Crystal & System & Theory & Remark & Result \\
\hline
Si(100)-(2×1), with one H on each dimer atom & etch step (*Si)2(*SiH)Si• + F2(g) → (*Si)2(*SiH)SiF + F(g) (the dangling bond taking F from F2), 1.18 nm² cell & r2SCAN+rVV10 & its k-points omit Γ, so the gap may be too wide & E$_{HOMO}$ − E$_{vac}$ of the slab before reaction -5.11 eV; slab conduction band minimum (CBM) including surface states, relative to vacuum, before reaction -3.98 eV \\
diamond(111) bearing one F atom on each of its top C atoms & etch step (*C)3CF + HF(g) → (*C)2CF2 + *CH (HF breaking the C-C back bond), computational cell spanning 0.88 nm² in the surface plane & r2SCAN+rVV10 & its k-points omit Γ, so the gap may be too wide & E$_{HOMO}$ − E$_{vac}$ of the slab before reaction -8.28 eV; slab conduction band minimum (CBM) including surface states, relative to vacuum, before reaction -5.20 eV \\
(101)-oriented alpha-cristobalite SiO$_{2}$ with a silanol number of 4.9 OH/nm2 (all single silanols) & reaction O-SiH2(SiH3)* + H2O → O-SiH2(OH)* + SiH4 (co-reactant's ligand exchange; following O-H* + Si3H8 → O-SiH2(SiH3)* + SiH4; the grafted Si is bonded to one O of the surface), calculated in a cell of 1.63 square nanometers & r2SCAN+rVV10 & - & energy of the slab's highest occupied state with respect to vacuum after reaction and desorption of any gaseous byproduct -7.93 eV; vacuum-referenced LUMO level of the slab after the step and desorption of any gaseous product -1.42 eV; Δμ$_{⊥}$ per cell after the step vs. the surface before it (positive outward, any gas product removed) 0.00 e Å \\
hydroxylated α-Al$_{2}$O$_{3}$(0001), with 15.3 bridging OH per nm² & reaction O-H* + InCp → O-In* + CpH (first ligand exchange), calculated in a cell of 1.37 square nanometers & r2SCAN+rVV10 & - & E$_{HOMO}$ − E$_{vac}$ of the slab before the reaction step -5.57 eV; lowest unoccupied orbital energy of the unreacted slab on the vacuum scale -0.60 eV; change in outward electric dipole moment per cell on forming the activated complex from the unreacted surface -0.54 e Å; q$_{Hirshfeld}$(reacting H) at the TS 0.06 e \\
(2×1)-reconstructed Si$_{0.5}$Ge$_{0.5}$(100) surface with each dimer atom terminated by one chlorine atom & etch step (*Si)SiCl3 + *Ge-Cl → *Si-*Ge + SiCl4(g), where the two that stay were already bonded before the step (SiCl4 leaving, with a neighbour's Cl; once the site has reacted with 2 Cl2), Si site with initial bond lengths Si–Cl 2.05, 2.05, 2.06 Å and Si–Si 2.46 Å, 2.46 Å bond cleaved, 1.22 nm² cell & r2SCAN+rVV10 & includes the strain of a crowded layer; its k-points omit Γ, so the gap may be too wide; may include the relief of strain in an etched pit; one random arrangement of the alloy & slab HOMO energy vs. vacuum after reaction, with any gas-phase product removed -6.28 eV; E$_{LUMO}$ − E$_{vac}$ of the slab (after the step, any gaseous product desorbed) -4.99 eV \\
amorphous Si3N4 with 4.3 NH2 and 4.3 NH per nm² & reaction NH2* + H2S → SH* + NH3 (surface group's replacement), calculated in a cell of 1.16 square nanometers & r2SCAN+rVV10 & its edge-sharing tetrahedra may be unusually reactive; one patch of a glass that a learned potential made & energy of the slab's highest occupied state with respect to vacuum after reaction and desorption of any gaseous byproduct -4.92 eV; vacuum-referenced LUMO level of the slab after the step and desorption of any gaseous product -1.07 eV; Δμ$_{⊥}$ per cell after the step vs. the surface before it (positive outward, any gas product removed) -0.27 e Å \\